Calculated properties

When Ga substituting for Ge in Sn3Ge2SiN8 [Imm2] (1 in 4) is calculated with DFT-r2SCAN (remark: doubtful), the net spin magnetisation per cell is 0.374 μ_B and the highest spin moment of any atom is 0.058 μ_B.
When neutral antisite tellurium on the tungsten sublattice (next to 3 S and 3 Te) in S1 Se1 Te2 W2 [#156] (cell size N_atoms = 24) is calculated with DFT (LDA) (remark: doubtful), the net spin magnetisation per cell is 0.185 μ_B and the highest spin moment of any atom is 0.028 μ_B.
We ran RPBE on substitutional phosphorus on the oxygen site in t-ZrO2 (1/16 substitution) and found that its net spin magnetisation per cell is 1 μ_B and its highest spin moment of any atom is 0.401 μ_B.
When substitutional titanium on the boron site in wurtzite BN (1/24 substitution) is calculated with DFT-PBEsol (remark: doubtful), the net spin magnetisation per cell is 1 μ_B.
We ran DFT-PBE on a neutral Al vacancy (next to 3 As and 1 P) in Al2AsP [P3m1] (36-atom cell) (remark: doubtful) and found that its net spin magnetisation per cell is 0.250 μ_B and its highest spin moment of any atom is 0.052 μ_B.
We ran DFT-r2SCAN on neutral fluorine at an interstitial site in rutile (TiO2) (cell size N_atoms = 24) and found that its net spin magnetisation per cell is 1 μ_B and its highest spin moment of any atom is 0.427 μ_B.
When a neutral V vacancy (site 2 of 2) in VN [P63/mmc] (32-atom cell) is calculated with DFT-PBE (remark: doubtful), the net spin magnetisation per cell is 1.27 μ_B and the highest spin moment of any atom is 0.313 μ_B.
When neutral antisite aluminum on the phosphorus sublattice (next to 3 Al and 1 In) in Al4 As2 In1 P3 [#160] (cell size N_atoms = 40) is calculated with DFT-r2SCAN (remark: doubtful), the net spin magnetisation per cell is 0.222 μ_B and the highest spin moment of any atom is 0.030 μ_B.
We ran PBEsol+D3(BJ) on substitutional nitrogen on the oxygen site in wurtzite ZnO (1/18 substitution) and found that its net spin magnetisation per cell is 0.934 μ_B and its highest spin moment of any atom is 0.305 μ_B.
When neutral lithium at an interstitial site in Ga2 N3 Sc1 [#156] (cell size N_atoms = 48) is calculated with DFT-r2SCAN (remark: doubtful: the moment doesn't fit the electron count, so bands are partly filled on this k-mesh), the net spin magnetisation per cell is 0.875 μ_B and the highest spin moment of any atom is 0.073 μ_B.
When substitutional arsenic on the selenium site in Mg2 S3 Se1 Zn2 [#156] (1/4 substitution) is calculated with HSEsol (remark: doubtful: the k-mesh, or the interpolation on it, may be too coarse), the net spin magnetisation per cell is 0.000 μ_B and the highest spin moment of any atom is 0.000 μ_B.
We ran WC on substitutional gallium on the silicon site (site 1 of 4) in O2 Si1 [#1] (1/8 substitution) and found that its net spin magnetisation per cell is 1 μ_B and its highest spin moment of any atom is 0.247 μ_B.
We ran DFT-PBEsol on a neutral aluminum vacancy (site 2 of 2) in Al1 Ga1 N2 [#156] (cell size N_atoms = 32) (remark: doubtful: the moment doesn't fit the electron count, so bands are partly filled on this k-mesh) and found that its net spin magnetisation per cell is 2.103 μ_B and its highest spin moment of any atom is 0.434 μ_B.
When a neutral aluminum vacancy (site 4 of 5) in Al5 Ga1 N6 [#156] (cell size N_atoms = 48) is calculated with DFT-PBEsol, the net spin magnetisation per cell is 2.998 μ_B and the highest spin moment of any atom is 0.457 μ_B.
When a neutral fluorine vacancy in Ag1 Au1 F4 [#140] (cell size N_atoms = 24) is calculated with DFT-r2SCAN, the net spin magnetisation per cell is 1 μ_B and the highest spin moment of any atom is 0.483 μ_B.
We ran DFT-PBE on Hf substituting for Sc in ScAlO3 perovskite [Pnma] (12.5% Hf) (remark: doubtful) and found that its net spin magnetisation per cell is 0.057 μ_B and its highest spin moment of any atom is 0.137 μ_B.